Formula & Space group & Functional & Remark & Result \\
\hline
monoclinic Ca2FeTaO6 & #11 & PBE+U & - & maximum atom-resolved spin moment 4.280 μB \\
rhombohedral Hg5Sn & #155 & r²SCAN & doubtful: it relaxed to a cell whose proportions differ from the given one's by over 8% & density of states within about 0.2 eV of the Fermi energy 0.324 states/eV per atom \\